Calculated properties

crystal	case	functional	remark	result
amorphous indium gallium zinc oxide with an atomic ratio of In:Ga:Zn = 1:1:2	O atom (neighbours Ga at 1.86 Å (which has 4 O), Zn at 1.99 Å (4 O), In at 2.17 Å (4 O), Zn at 2.21 Å (5 O); 3.74 Å from the defect) at an O vacancy (charge 0; the missing O was bonded to 2 In and 2 Zn; nearest metals Zn at 1.7 Å, In at 1.8 Å, In at 2.5 Å, Zn at 2.6 Å and Zn at 3.5 Å), 1 eV broadening, energies calibrated against the measured ZnO peak	r²SCAN with half a core hole	such values missed their lab check; a learned potential made the glass	O K-edge onset energy (σ = 0.25 Mb) 532.08 eV; E_centroid (O K-edge XAS, 528–548 eV) 538.83 eV; oxygen K-shell absorption peak energy E_p (only peak) 536.7 eV
Ge(100)-(2×1) with every dimer capped by one OH and one H, the OH groups aligned on one side of the row	C atom (in C9H24HfN3; bonded to 2 H, N and C; one of 3 alike) of the adsorbed product of the step O-H* + Hf(NEtMe)4 → O-Hf(NEtMe)3* + HNEtMe, adsorption density 0.78 nm⁻²	r²SCAN on r²SCAN+rVV10 geometries	the product may have lower forms	ground-state QTAIM charge of C 0.43 e; final-state partial charge on C from Bader analysis, including the charge of the core hole -0.71 e; adsorbate's uptake of Bader electrons in response to core ionisation (overstates the charge transfer) 0.11; max–min spread in initial-state C 1s chemical shifts among like atoms 0.27 eV